{"compound": "Ti2Ir3Al", "space_group": "P4/mmm", "method": "AM05", "volume [Å³/atom]": 14.1}
{"compound": "Ca10CuAg", "space_group": "I4/mmm", "system": "under biaxial strain of -2.4% in the (110) plane", "method": "LDA", "volume [Å³/atom]": 32.2}
{"compound": "Ti3VC3N", "space_group": "Amm2", "method": "PBEsol", "volume [Å³/atom]": 9.4}
{"compound": "RbMgH2F", "space_group": "P4/mmm", "system": "ε_[110] = +2.25%, uniaxial", "method": "SOGGA11", "energy relative to the unstrained cell [meV/atom]": 0.945, "uniaxial stress, positive in tension [GPa]": 1.172}
{"compound": "Tl2Se5", "space_group": "I4/m", "method": "MS-PBEl", "volume [Å³/atom]": 31.6}
{"compound": "Cu3PO4", "space_group": "P-3m1", "method": "rVV10", "volume [Å³/atom]": 11.8}
{"compound": "MgCdHg2S4", "space_group": "I-42m", "method": "r2SCAN", "volume [Å³/atom]": 25.0}
{"compound": "TiW4", "space_group": "R-3m", "method": "HSE06", "elastic constant C33 [GPa]": 391.2, "elastic constant C44 [GPa]": 132.1, "Poisson's ratio (Hill average)": 0.327, "longitudinal speed of sound in a polycrystal [km/s]": 5.074, "transverse speed of sound in a polycrystal [km/s]": 2.575, "elastic Debye temperature [K]": 342.9}